First-principles data

Q: What does ωB97M-V/SMD//B3LYP-D4 with no outer waters give for [Pt(C₂H₆NO)(H₂O)₂]+ (solvent: water) (square planar, singlet, ligand bound by 1 alcohol O and 1 amine N; ligand, in any protonation state: ethanolamine)?
A: The HOMO energy level (E_HOMO) is -8.898 eV, the E_LUMO (possibly a diffuse state) is 0.568 eV, the solvation free energy (continuum model) is -315.0 kJ mol⁻¹ and the electric dipole moment with respect to the center of mass is 8.88 D.

Q: What does ωB97M-V/SMD//B3LYP-D4 with no outer waters give for the [Ag(SO₄)(OH)]²⁻ dianion in the aqueous phase (linear, singlet, ligand bound by 1 sulfuryl O; ligand, in any protonation state: sulfate)?
A: The HOMO energy level (E_HOMO) is -8.996 eV, the E_LUMO (possibly a diffuse state) is 0.783 eV, the solvation free energy (continuum model) is -859.1 kJ mol⁻¹ and the electric dipole moment with respect to the center of mass is 9.68 D.

Q: What does ωB97M-V/SMD//B3LYP-D4 with no outer waters give for [InBr₂(H₂O)₄]+ (solvent: water) (six-coordinate octahedral, total spin 0)?
A: The HOMO energy level (E_HOMO) is -9.955 eV, the E_LUMO (possibly a diffuse state) is -0.156 eV, the solvation free energy (continuum model) is -428.5 kJ mol⁻¹ and the electric dipole moment with respect to the center of mass is 20.84 D.

Q: What does ωB97M-V/SMD//B3LYP-D4 with no outer waters give for [Au(C₂H₆NO)(H₂O)₂]²⁺ dissolved in water (square planar, singlet, ligand bound by 1 alcohol O and 1 amine N; ligand, in any protonation state: ethanolamine)?
A: The HOMO energy level (E_HOMO) is -10.742 eV, the E_LUMO (possibly a diffuse state) is -1.748 eV, the solvation free energy (continuum model) is -950.6 kJ mol⁻¹ and the electric dipole moment with respect to the center of mass is 8.64 D.

Task: estimate the ωB97M-V/SMD//B3LYP-D4 with no outer waters result for [Cu(CH₂N₅)₂(OH)(H₂O)₂]⁻(aq) (square pyramidal, doublet, ligand bound by 2 ring N; ligand, in any protonation state: 5-aminotetrazolate).
Answer: HOMO energy level (E_HOMO) -8.576 eV, E_LUMO (possibly a diffuse state) 0.013 eV, solvation free energy (continuum model) -279.7 kJ mol⁻¹ and electric dipole moment with respect to the center of mass 3.28 D

Q: What does ωB97M-V/SMD//B3LYP-D4 with no outer waters give for aqueous [Sc(C3H3O4)(H2O)5]²⁺ (pentagonal bipyramidal, singlet, ligand bound by 2 carboxyl O, protonated at carboxyl O; ligand, in any protonation state: malonate)?
A: The HOMO energy level (E_HOMO) is -11.372 eV, the E_LUMO (possibly a diffuse state) is 0.383 eV, the solvation free energy (continuum model) is -882.5 kJ mol⁻¹ and the electric dipole moment with respect to the center of mass is 15.59 D.

Q: What does ωB97M-V/SMD//B3LYP-D4 with no outer waters give for [Ru(SO₄)(OH)(H₂O)₄]⁻(aq) (octahedral, singlet, ligand bound by 1 sulfuryl O; ligand, in any protonation state: sulfate)?
A: The HOMO energy level (E_HOMO) is -7.234 eV, the E_LUMO (possibly a diffuse state) is 0.640 eV, the solvation free energy (continuum model) is -423.8 kJ mol⁻¹ and the electric dipole moment with respect to the center of mass is 20.03 D.

Q: What does ωB97M-V/SMD//B3LYP-D4 with no outer waters give for [Hf(C₂H₃O₂)₂(H₂O)₄]²⁺ dissolved in water (dodecahedral, singlet, ligand bound by 4 carboxyl O; ligand, in any protonation state: acetate)?
A: The HOMO energy level (E_HOMO) is -11.531 eV, the E_LUMO (possibly a diffuse state) is 0.446 eV, the solvation free energy (continuum model) is -873.0 kJ mol⁻¹ and the electric dipole moment with respect to the center of mass is 10.42 D.

Q: What does ωB97M-V/SMD//B3LYP-D4 with no outer waters give for the [TeO(C₂O₄)(OH)₄]²⁻ dianion in the aqueous phase (octahedral, singlet, ligand bound by 1 carboxyl O; ligand, in any protonation state: oxalate)?
A: The HOMO energy level (E_HOMO) is -9.573 eV, the E_LUMO (possibly a diffuse state) is -0.129 eV, the solvation free energy (continuum model) is -811.0 kJ mol⁻¹ and the electric dipole moment with respect to the center of mass is 13.03 D.